{"compound": "Ta5B6", "space_group": "Cmmm", "system": "(111) surface", "method": "r²SCAN", "surface energy [J/m2]": 3.0}
{"compound": "Mg2AgGa3", "space_group": "Pmm2, orthorhombic", "system": "(1 0 2)-oriented surface", "method": "r²SCAN", "surface energy [J/m2]": 0.7}
{"compound": "Mn5Ir", "space_group": "Cmmm, orthorhombic", "system": "(1 3 1)-oriented surface", "method": "r²SCAN", "surface energy [J/m2]": 1.8}
{"compound": "ordered MgTe0.5Se0.5", "space_group": "R3m, rhombohedral", "system": "(11-20)-oriented surface", "method": "r2SCAN+rVV10", "surface energy [J/m2]": 0.5}
{"compound": "BiGa15N16", "space_group": "Im-3m, cubic", "system": "(1 1 0)-oriented surface", "method": "r²SCAN", "surface energy [J/m2]": 0.7}
{"compound": "Zr3Cu4Ge2", "space_group": "P-62m, hexagonal", "system": "(10-10)-oriented surface", "method": "r²SCAN", "surface energy [J/m2]": 2.0}
{"compound": "W7Mo24Fe", "space_group": "Fm-3m", "system": "(311) surface", "method": "r²SCAN", "surface energy [J/m2]": 3.4}
{"compound": "CuPt-ordered InGaP2", "space_group": "R3m", "system": "(11-20) surface", "method": "r²SCAN", "surface energy [J/m2]": 0.7}
{"compound": "CsAg", "space_group": "Pm-3m", "system": "(110) surface", "method": "r²SCAN", "surface energy [J/m2]": 0.2}
{"compound": "CuSi2Sb3", "space_group": "Cc", "system": "(001) surface", "method": "r²SCAN", "surface energy [J/m2]": 0.6}
{"compound": "SrBiO3", "space_group": "P21/c", "system": "(11-3) surface", "method": "r2SCAN+rVV10", "surface energy [J/m2]": 0.9}
{"compound": "ScP5", "space_group": "P21/m, monoclinic", "system": "(1 0 -1)-oriented surface", "method": "r²SCAN", "surface energy [J/m2]": 0.7}